AM05 predicts that BiFeO (R-3m, no. 166) has a density of states within about 0.2 eV of the Fermi energy of 0.647 states/eV per atom and a maximum local spin moment of 3.545 Bohr magnetons.

r2SCAN+D3(BJ) gives PbCd2 (Fm-3m, no. 225) (in the Mg2Pb lattice) a density of states within about 0.2 eV of the Fermi energy of 0.255 states/eV per atom and a mean Fermi velocity ⟨vF⟩ of 10.75 10⁵ m/s.

PBEsol predicts that Mn5Hf4Y (P4/mmm, no. 123) has a density of states within about 0.2 eV of the Fermi energy of 1.180 states/eV per atom, a spin polarization around the Fermi energy of -69.20 % and a maximum local spin moment of 1.556 Bohr magnetons.

PBEsol predicts that PuS (P6_3/mmc, no. 194) (starting model isostructural with NiAs) has a density of states within about 0.2 eV of the Fermi energy of 2.808 states/eV per atom, a mean Fermi velocity ⟨vF⟩ of 0.838 10⁵ m/s, a spin polarization around the Fermi energy of 87.63 %, a maximum local spin moment of 5.383 Bohr magnetons and a ΔE (vs. Pm-3m phase) of -57.04 meV/atom.

r2SCAN+rVV10 predicts that SnHgSeTe (Amm2, no. 38) has a density of states within about 0.2 eV of the Fermi energy of 0.354 states/eV per atom.

PBEsol predicts that BiP (C2/m) (at 0.5 GPa) has a density of states within about 0.2 eV of the Fermi energy of 0.315 states/eV per atom and a mean Fermi velocity ⟨vF⟩ of 8.256 10⁵ m/s.

LAK predicts that PdTa (P4/nmm, no. 129) (-2% axial strain in the [100] direction) has a density of states within about 0.2 eV of the Fermi energy of 0.480 states/eV per atom and a mean Fermi velocity ⟨vF⟩ of 4.875 10⁵ m/s.

r2SCAN+rVV10 predicts that CoPbBaGe2 (I4mm, no. 107) has a density of states within about 0.2 eV of the Fermi energy of 0.511 states/eV per atom.

v2-sregTM gives PtTi5 (Cmmm, no. 65) (+1% axial strain in the [010] direction) a density of states within about 0.2 eV of the Fermi energy of 1.217 states/eV per atom.

HSE06 predicts that Sn4CuAuPd2 (P-3m1, no. 164) has a density of states within about 0.2 eV of the Fermi energy of 0.306 states/eV per atom.

r2SCAN+SOC predicts that Rh8V (I4/mmm, no. 139) (external pressure of 9 GPa) has a density of states within about 0.2 eV of the Fermi energy of 0.980 states/eV per atom.

mBEEF gives Heusler GaCo2Fe (biaxial ε∥ = +1.6%, (001) plane) a density of states within about 0.2 eV of the Fermi energy of 0.392 states/eV per atom, a mean Fermi velocity ⟨vF⟩ of 4.670 10⁵ m/s, a spin polarization around the Fermi energy of 1.15 %, a maximum local spin moment of 2.876 Bohr magnetons, a strain energy of 5.476 meV/atom and a mean biaxial stress (tension positive) of 4.426 GPa.

revTPSS predicts that Ga2Pt2ScIn (P-3m1, no. 164) (external pressure of 7.5 GPa) has a density of states within about 0.2 eV of the Fermi energy of 0.422 states/eV per atom.

rev-vdW-DF2 gives SnHf2S4Te2 (P3m1, no. 156) (biaxial ε∥ = -0.8%, (0001) plane) a density of states within about 0.2 eV of the Fermi energy of 0.312 states/eV per atom, a strain energy of 1.528 meV/atom and a mean biaxial stress (tension positive) of -0.903 GPa.

r2SCAN-L predicts that SnHf2Se4Te2 (C2/m, no. 12) (in the Hf2TiSe4Te2 lattice) has a density of states within about 0.2 eV of the Fermi energy of 0.205 states/eV per atom.

PBEsol predicts that In2PdLu6 (P-62m, no. 189) (in the Y6PdIn2 lattice) has a density of states within about 0.2 eV of the Fermi energy of 1.264 states/eV per atom.

r2SCAN gives ordered In0.75Ga0.25Te (Pmmm, no. 47) (-0.8% axial strain in the [010] direction) a density of states within about 0.2 eV of the Fermi energy of 0.419 states/eV per atom, a strain energy of 0.292 meV/atom and a uniaxial stress (tension positive) of -0.574 GPa.

HSE06+D3(BJ) predicts that RuOCl2 (Immm, no. 71) (external pressure of 2 GPa) has a density of states within about 0.2 eV of the Fermi energy of 0.186 states/eV per atom and a mean Fermi velocity ⟨vF⟩ of 9.368 10⁵ m/s.

r2SCAN predicts that MnPd5 (Cmmm, no. 65) has a density of states within about 0.2 eV of the Fermi energy of 0.755 states/eV per atom, a spin polarization around the Fermi energy of -24.12 % and a maximum local spin moment of 4.156 Bohr magnetons.

r2SCAN predicts that Ir7Cr (Fm-3m, no. 225) (biaxial ε∥ = +3%, (111) plane) has a density of states within about 0.2 eV of the Fermi energy of 0.836 states/eV per atom, a spin polarization around the Fermi energy of 18.64 %, a maximum local spin moment of 2.861 Bohr magnetons, a μ_orb of the most magnetic element of 0.061 Bohr magnetons, a strain energy of 55.23 meV/atom and a mean biaxial stress (tension positive) of 19.29 GPa.

GAM gives Ga4Ca3Si2 (C2/m, no. 12) (-1% axial strain in the [100] direction) a density of states within about 0.2 eV of the Fermi energy of 0.326 states/eV per atom.

r2SCAN+rVV10 gives AuNi4Pt5 (P4/mmm, no. 123) a density of states within about 0.2 eV of the Fermi energy of 0.860 states/eV per atom, a spin polarization around the Fermi energy of -56.24 % and a maximum local spin moment of 0.970 Bohr magnetons.

LDA gives HfMn2Zn3 (P4/mmm) (on the lattice of HfTi2Zn3) a density of states within about 0.2 eV of the Fermi energy of 0.600 states/eV per atom, a spin polarization around the Fermi energy of 0.80 % and a maximum local spin moment of 3.021 Bohr magnetons.

BLYP gives Hf2RhCu3Al2 (P3m1) a density of states within about 0.2 eV of the Fermi energy of 0.531 states/eV per atom.

r2SCAN predicts that ZnNaSb (P4/nmm, no. 129) (biaxial ε∥ = +3%, (001) plane) has a density of states within about 0.2 eV of the Fermi energy of 0.119 states/eV per atom, a strain energy of 9.900 meV/atom and a mean biaxial stress (tension positive) of 2.089 GPa.

LDA predicts that Mn2CoS2O4 (Cm) (+0.8% uniaxial strain along [010]) has a density of states within about 0.2 eV of the Fermi energy of 0.420 states/eV per atom and a maximum local spin moment of 2.663 Bohr magnetons.

PBEsol predicts that AlPtNb (P-62m, no. 189) (in the NbPtIn lattice) has a density of states within about 0.2 eV of the Fermi energy of 0.797 states/eV per atom.

LDA predicts that In3PtRh2Y3 (P-62m, no. 189) (remark: doubtful) has a density of states within about 0.2 eV of the Fermi energy of 0.623 states/eV per atom.

LDA predicts that NiCoCaGe2 (I-4m2, no. 119) has a density of states within about 0.2 eV of the Fermi energy of 0.786 states/eV per atom, a maximum local spin moment of 0.000 Bohr magnetons and a spin polarization around the Fermi energy of 2.34 %.

sX-LDA predicts that GaAu2 (P6_3/mmc, no. 194) has a density of states within about 0.2 eV of the Fermi energy of 0.227 states/eV per atom.

SCAN predicts that GaZn3Au4Ca2 (P-4m2, no. 115) (remark: doubtful) has a density of states within about 0.2 eV of the Fermi energy of 0.396 states/eV per atom.

rMS-RPBEl predicts that Ca2Ir3Si (R-3m) has a density of states within about 0.2 eV of the Fermi energy of 0.701 states/eV per atom.